Calculated properties

We ran PBE on Sn (100) (Imma, no. 74) (14.4 Å film) and found that its average nearest-neighbor distance is 3.035 angstrom, its height difference between the highest and lowest nuclei in the film is 11.27 angstrom and its shortest nearest-neighbor distance is 3.026 angstrom.
When LiMnO4P (100) (I-4, no. 82) (4.8 Å film) is calculated with PBEsol, the average nearest-neighbor distance is 1.663 angstrom, the height difference between the highest and lowest nuclei in the film is 2.679 angstrom and the shortest nearest-neighbor distance is 1.542 angstrom.
We ran rev-vdW-DF2 on a two-dimensional (2D) nanosheet of alpha-SeSn (Pnma, no. 62) (1 layer) and found that its average nearest-neighbor distance is 2.725 angstrom, its out-of-plane distance between the outermost atoms is 2.803 angstrom, its unit cell dimension a is 4.264 angstrom and its length of lattice vector b is 4.366 angstrom.
When ReSTe (001) (F-43m, no. 216) (15.3 Å film) is calculated with PBE, the average nearest-neighbor distance is 2.484 angstrom, the height difference between the highest and lowest nuclei in the film is 13.41 angstrom and the shortest nearest-neighbor distance is 2.284 angstrom.
We ran r2SCAN on C2LiMo (11-20) (R-3m, no. 166) (7.7 Å film) and found that its average nearest-neighbor distance is 1.943 angstrom, its height difference between the highest and lowest nuclei in the film is 6.776 angstrom and its shortest nearest-neighbor distance is 1.307 angstrom.
When a two-dimensional (2D) nanosheet of Pt2S4Se3Sn2Te is calculated with PBEsol, the average nearest-neighbor distance is 2.480 angstrom, the out-of-plane distance between the outermost atoms is 3.360 angstrom, the unit cell dimension a is 7.387 angstrom, the length of lattice vector b is 12.72 angstrom, the mean nearest-neighbour (NN) distance of selenium for a coordination number of 3 is 2.627 angstrom and the mean nearest-neighbour (NN) distance of tellurium for a coordination number of 3 is 2.796 angstrom.
We ran PBEsol on PTa (11-20) (P-6m2, no. 187) (11.5 Å film) and found that its average nearest-neighbor distance is 2.488 angstrom, its height difference between the highest and lowest nuclei in the film is 9.963 angstrom and its shortest nearest-neighbor distance is 2.448 angstrom.
We ran PBE+D3(BJ) on a sheet of TiS2 (P-3m1) (5 layers) and found that its average nearest-neighbor distance is 2.412 angstrom, its out-of-plane distance between the outermost atoms is 25.16 angstrom and its mean spacing of neighbouring layers is 5.570 angstrom.
We ran PBE on the (110) surface of CoNiAl2 (P4/mmm) (8.2 Å film) and found that its average nearest-neighbor distance is 2.443 angstrom, its height difference between the highest and lowest nuclei in the film is 6.311 angstrom and its shortest nearest-neighbor distance is 2.396 angstrom.
When CCrNZr (11-20) (P3m1, no. 156) (9.1 Å film) is calculated with PBEsol, the average nearest-neighbor distance is 1.939 angstrom, the height difference between the highest and lowest nuclei in the film is 7.799 angstrom and the shortest nearest-neighbor distance is 1.816 angstrom.
When a two-dimensional (2D) nanosheet of S4Se2W3 (Cm, no. 8) (1 layer) is calculated with PBE+D3(BJ), the average nearest-neighbor distance is 2.436 angstrom, the out-of-plane distance between the outermost atoms is 3.308 angstrom and the unit cell dimension a is 5.538 angstrom.
We ran PBE on CoNiSi4 (101) (P4/mmm, no. 123) (9.3 Å film) and found that its average nearest-neighbor distance is 2.308 angstrom, its height difference between the highest and lowest nuclei in the film is 7.689 angstrom and its shortest nearest-neighbor distance is 2.281 angstrom.